Simulation summary

At the r²SCAN+rVV10//rev-vdW-DF2 level, CH3CH2CH2N(CH3)CH3 adsorbed on Ni/Si-terminated NiSi(010) (axes b < a < c) (remark: the same calculation in rev-vdW-DF2 missed its lab check on binding energies) shows a free energy of adsorption with harmonic vibrational contributions at 200 °C and 10 Pa of -0.11 eV, a free energy of adsorption with harmonic vibrational contributions at 300 °C and 10 Pa of 0.17 eV and a free energy of adsorption with harmonic vibrational contributions at 400 °C and 10 Pa of 0.45 eV.
At the optB88-vdW//rev-vdW-DF2 level, Al(Me-amd)(CH3)2 adsorbed on Ru(0001) (Me-amd: N,N'-dimethylacetamidinate) (remark: the same calculation in rev-vdW-DF2 missed its lab check on binding energies; a bond is so stretched that an adsorbate may be little more than its pieces; some starts fell apart, so it may be short-lived) shows a free energy of adsorption with harmonic vibrational contributions at 400 °C and 10 Pa of -0.08 eV.
According to optB88-vdW//rev-vdW-DF2, O2 adsorbed on Al/Cu-terminated η2-CuAl(001) (axes b < c < a) (remark: the same calculation in rev-vdW-DF2 missed its lab check on binding energies; some starts fell apart, so it may be short-lived) has a free energy of adsorption with harmonic vibrational contributions at 200 °C and 10 Pa of -2.48 eV, a free energy of adsorption with harmonic vibrational contributions at 300 °C and 10 Pa of -2.24 eV and a free energy of adsorption with harmonic vibrational contributions at 400 °C and 10 Pa of -2.00 eV.
At the optB88-vdW//rev-vdW-DF2 level, SiH3OCH3 adsorbed on Si-terminated ZrSi2(021) (axes c < a < b) (remark: the same calculation in rev-vdW-DF2 missed its lab check on binding energies) shows a free energy of adsorption with harmonic vibrational contributions at 200 °C and 10 Pa of 0.60 eV, a free energy of adsorption with harmonic vibrational contributions at 300 °C and 10 Pa of 0.89 eV and a free energy of adsorption with harmonic vibrational contributions at 400 °C and 10 Pa of 1.18 eV.
At the optB88-vdW//rev-vdW-DF2 level, PH3 adsorbed on Rh(100) (remark: the same calculation in rev-vdW-DF2 missed its lab check on binding energies) shows a free energy of adsorption with harmonic vibrational contributions at 200 °C and 10 Pa of -0.61 eV, a free energy of adsorption with harmonic vibrational contributions at 300 °C and 10 Pa of -0.39 eV and a free energy of adsorption with harmonic vibrational contributions at 400 °C and 10 Pa of -0.18 eV.
According to rev-vdW-DF2, CH3CCH* on Al/Cu-terminated θ-CuAl2(101) (remark: this method missed its lab check on binding energies) has a free energy of adsorption with harmonic vibrational contributions at 200 °C and 10 Pa of -0.62 eV, a free energy of adsorption with harmonic vibrational contributions at 300 °C and 10 Pa of -0.36 eV and a free energy of adsorption with harmonic vibrational contributions at 400 °C and 10 Pa of -0.10 eV.
At the optB88-vdW//rev-vdW-DF2 level, CH3C(O)CHCCH2 adsorbed on Al/Ru-terminated RuAl(110) (remark: the same calculation in rev-vdW-DF2 missed its lab check on binding energies) shows a free energy of adsorption with harmonic vibrational contributions at 200 °C and 10 Pa of -1.65 eV, a free energy of adsorption with harmonic vibrational contributions at 300 °C and 10 Pa of -1.34 eV and a free energy of adsorption with harmonic vibrational contributions at 400 °C and 10 Pa of -1.03 eV.
At the rev-vdW-DF2 level, AlI adsorbed on the (100) facet of NiAl with Al as the terminating layer (remark: this method missed its lab check on binding energies) shows a free energy of adsorption with harmonic vibrational contributions at 200 °C and 10 Pa of -1.51 eV, a free energy of adsorption with harmonic vibrational contributions at 300 °C and 10 Pa of -1.26 eV and a free energy of adsorption with harmonic vibrational contributions at 400 °C and 10 Pa of -1.02 eV.